Computed values

adsorbate-free Cu(111), surface Cu atom (bonded to 9 Cu, and to Br of the adsorbate; level with the adsorbate-free surface's top heavy atom; one of 3 alike) beside reacted HBr (split into Br (on Cu) and H (on Cu)), surface coverage 1.14 nm⁻²; r²SCAN+rVV10 (remark: other products may be lower); Cu-Cu bond length (min) 2.49 Å; longest Cu–Cu bond length 2.59 Å; r(Cu_surf–Br_ads) 2.49 Å